First-principles data

Within WC, ordered Mg₀.₅Zn₀.₅O [P4/mmm, tetragonal] (under biaxial strain of +2% in the (001) plane) is found to have a volume of 9.8 Å³/atom.
Within PBEsol+SOC, an ultrathin sheet of HfNbSe₄ (hafnium niobium selenide) is found to have a density of states within about 0.2 eV of the Fermi level of 0.416 states/eV per atom.
Within rev-vdW-DF2, ordered Cd₀.₅Zn₀.₅SnO₂ [Imm2, orthorhombic] is found to have a theoretical band gap of 0.96 eV.
Within DFT-LDA, VO₂ (vanadium oxide) [Pmc2₁, orthorhombic] (under biaxial strain of +1.5% in the (001) plane) (remark: not the ground state) is found to have a density of states within about 0.4 eV of the Fermi level of 0.867 states/eV per atom and a largest spin moment on one atom of 0.781 μB.
Within GGA-PBE, CaBaZr2O6 [P4/mmm] is found to have an energy of formation of -3.20 eV/atom.
Within r²SCAN, TiNb₃O₈ (titanium niobium oxide) [Immm, orthorhombic] (under biaxial strain of -2% in the (001) plane) is found to have a density of states within about 0.4 eV of the Fermi level of 0.289 states/eV per atom, an energy relative to the unstrained cell of 18.31 meV/atom and a mean in-plane stress, positive in tension of -13.11 GPa.
α-MoHg₂O₄ was studied in r2SCAN+rVV10, where its shortest distance from O to its first shell of neighbours equals 1.749 Å and its longest distance from O to its first shell of neighbours equals 1.896 Å.
SnVAs₂Cl₂ [P2/m, monoclinic] was studied in rVV10, where its volume equals 22.8 Å³/atom.
Within GGA-PBE, Al₂Cs₂SO₃ [R3̄m, rhombohedral] (under biaxial strain of +1.5% in the (0001) plane) is found to have a mean electron mass of 0.34 m_e.
Within CHGNet 0.3.0 (machine-learned potential), ordered Sn₀.₁₂₅Ge₀.₈₇₅ [Cm, monoclinic] (under biaxial strain of +2% in the (001) plane) is found to have a volume of 25.5 Å³/atom.
Within PW91, Sn₂Si₃CGe₄ [R3m, rhombohedral] is found to have a density of states within about 0.2 eV of the Fermi level of 0.094 states/eV per atom.
ordered Hf₀.₅Ti₀.₅N [P4/mmm, tetragonal] was studied in r²SCAN, where its density of states within about 0.2 eV of the Fermi level equals 0.396 states/eV per atom and its mean Fermi velocity equals 7.608 10⁵ m/s.
Zr3Cu4Si2 [P-62m] (on the lattice of Zr3Cu4Ge2) was studied in GGA-PBE, where its density of states within about 0.2 eV of the Fermi level equals 0.391 states/eV per atom.
ScAlNb₂O₈ (scandium aluminum niobium oxide) [Cm, monoclinic] was studied in r²SCAN, where its energy of formation equals -3.24 eV/atom.
Within GGA-PBEsol, GeHfO4 [Cmmm] is found to have a transverse speed of sound in a polycrystal of 3.808 km/s and an elastic Debye temperature of 569.6 K.
Within WC, PbGe₅ (lead germanide) [C2/m, monoclinic] is found to have a volume of 26.1 Å³/atom.
Cd₂MgSe₃ (cadmium magnesium selenide) [P3m1, trigonal] was studied in DFT-LDA, where its volume equals 26.5 Å³/atom.
Within GGA-PBE, YScTe2 [R-3m] is found to have a theoretical band gap of 0.00 eV.
Within GGA-PBEsol, Ca4Mg7Zn [Amm2] is found to have a density of states within about 0.4 eV of the Fermi level of 0.660 states/eV per atom.
Ta3Nb3Pb2 [R32] was studied in LAK, where its density of states within about 0.2 eV of the Fermi level equals 1.011 states/eV per atom.
TiGeO4 [P-421m] (-2.25% biaxial strain in the (001) plane) was studied in GGA-PBE, where its theoretical band gap equals 1.44 eV.
tetragonal MgF₂ (at a pressure of 7.5 GPa) was studied in r²SCAN, where its melting point equals 1851 K. When MgF2 (sellaite, P42/mnm) at ambient pressure is measured, the melting point is 1263 °C.
Fe₆Co₅Ni intermetallic [Cmmm, orthorhombic] (under biaxial strain of -0.5% in the (001) plane) was studied in CHGNet 0.3.0 (machine-learned potential) (remark: doubtful: it relaxed to a cell whose proportions differ from the given one's by over 8%), where its volume equals 11.4 Å³/atom.
RhCo intermetallic [R3̄m, rhombohedral] (under biaxial strain of -2% in the (112̄0) plane) was studied in GGA-PBEsol, where its density of states within about 0.2 eV of the Fermi level equals 1.268 states/eV per atom, its mean Fermi velocity equals 3.532 10⁵ m/s, its spin polarisation near the Fermi level equals -13.02 %, its largest spin moment on one atom equals 1.614 μB, its energy relative to the unstrained cell equals 16.70 meV/atom and its mean in-plane stress, positive in tension equals -11.07 GPa.
YSc₄In₂N₇ (yttrium scandium indium nitride) [Cm, monoclinic] ([010] axis strained uniaxially by +3.6%) was studied in GGA-PBEsol, where its hole mass (harmonic mean over directions) equals 0.446 m_e, its energy relative to the unstrained cell equals 14.81 meV/atom and its uniaxial stress, positive in tension equals 10.78 GPa.
Within PET-MAD-S 1.6 (machine-learned potential), Cd₃PtSe₃Te [P4/mmm, tetragonal] is found to have an elastic constant C44 of 18.20 GPa, a Poisson's ratio (Hill average) of 0.335, a longitudinal speed of sound in a polycrystal of 3.681 km/s, a transverse speed of sound in a polycrystal of 1.833 km/s and an elastic Debye temperature of 216.0 K.
Within rev-vdW-DF2, W₃TaS₆Te₂ [P3m1, trigonal] (remark: doubtful) is found to have a density of states within about 0.4 eV of the Fermi level of 0.237 states/eV per atom.
Within rev-vdW-DF2, 1T-HfSe₂ [P3̄m1, trigonal] (under biaxial strain of -1.5% in the (0001) plane) is found to have a lowest optical phonon at the zone centre (negative if imaginary) of 96.25 cm⁻¹.
In₆AlN₇ (indium aluminum nitride) [C2/m, monoclinic] was studied in GGA-PBE (remark: without LO-TO splitting), where its top optical phonon equals 547 cm-1.
An ultrathin sheet of ReMoS₃Se (uniaxial strain of -0.75% parallel to the shortest primitive vector) was studied in DFT-LDA, where its density of states within about 0.2 eV of the Fermi level equals 0.437 states/eV per atom.
Pd [Fm3̄m, cubic] was studied in GGA-PBEsol, where its bulk modulus equals 205 GPa. In experiments on Pd (Fm-3m), the bulk modulus is 193.06 GPa (cubic, 298 K).
PbZnPSb [Pmm2, orthorhombic] was studied in GGA-PBE, where its mean Fermi velocity equals 4.279 10⁵ m/s.